First-principles data

Cs4PF (Pmn21), (100) surface, 11.4 Å film
functional: GGA-PBEsol
surface energy: 0.19 J/m²

TiNbAlC (P-3m1), (10-10) surface, 8.0 Å film
functional: GGA-PBEsol
density of states within about 0.2 eV of the Fermi level: 0.654 states/eV per atom

CsNa4Ba (P-6m2, hexagonal)
functional: PET-MAD-S 1.6 (machine-learned potential)
shear modulus (Hill average): 3.06 GPa
Young's modulus (Hill average): 7.89 GPa
elastic constant C11: 10.58 GPa
elastic constant C12: 4.48 GPa
elastic constant C13: 3.80 GPa
elastic constant C33: 10.33 GPa

SnGe2Te3 (010) surface (Cm, monoclinic), film 4.2 angstroms in thickness
functional: GGA-PBE
computed smallest direct gap: 0.635 eV

Ge3Si (10-10) surface (P63mc, hexagonal), H-terminated 3.5 Å slab
functional: HSE06@PBE
electron affinity: 2.97 eV

Ge2Sb4SeTe7 (Cm, monoclinic), nanosheet, 2-layer
functional: r²SCAN
remark: doubtful: the gap is so narrow that the bands may be crossed or inverted
computed smallest direct gap: 0.078 eV

NbWHf2O8 (Pm)
functional: r²SCAN
mean distance from Hf to its 6 nearest neighbours: 2.073 Å

L21 FeCo2Ge
functional: SCAN
density of states within about 0.4 eV of the Fermi level: 0.220 states/eV per atom
spin polarisation near the Fermi level: 41.76 %
largest spin moment on one atom: 3.096 μB

rosiaite-type lead metaantimonate, Sn replacing Sb (SnSb), substitution level 1/12
functional: r²SCAN
lattice constant a: 5.333 Å
lattice constant c: 5.319 Å
mean distance from the doped site to its 6 nearest neighbours: 2.067 Å
change in volume per atom: -1.111 %

rutile-type silica, Ge replacing Si (GeSi), substitution level 1/8
functional: LDA
lattice constant a: 4.191 Å
lattice constant c: 2.698 Å
mean distance from the doped site to its 6 nearest neighbours: 1.849 Å
change in volume per atom: 2.340 %

rhombohedral LaGaO3 (R-3c), (11-20) surface, 5.5 Å film
functional: GGA-PBEsol
electron affinity: 3.01 eV

Zr2Ti3N5 (R-3m, rhombohedral), neutral Ti vacancy defect (VTi) (site 1 of 2), 40-atom host supercell, chemical potentials taken from the elemental phases
functional: r²SCAN+D3(BJ)
remark: doubtful: it includes the strain energy of another functional's geometry
formation energy: 3.89 eV

SnTiO4 (P312)
functional: WC
remark: doubtful: it includes the strain energy of another functional's geometry
formation energy: -2.14 eV per atom

CdAlInTe4 (I-4, tetragonal), neutral Al-on-In antisite defect (AlIn), 35-atom host supercell, chemical potentials taken from the elemental phases
functional: GGA-PBEsol
remark: doubtful: it includes the strain energy of another functional's geometry
formation energy: -0.17 eV

fcc copper
functional: PET-OMat-S (machine-learned potential)
longitudinal speed of sound in a polycrystal: 4.847 km/s
transverse speed of sound in a polycrystal: 2.337 km/s
elastic Debye temperature: 343.7 K
experimental value: longitudinal speed of sound = 4660 m/s (sheet, grade M-1, acoustic wave velocities), transverse speed of sound = 2.27 km/s (298 K), Debye temperature = 342 K (from elastic constants)

IrSbTe (100) surface (Pca21, orthorhombic), film 6.4 angstroms in thickness
functional: HSE06@PBE
computed band gap: 0.79 eV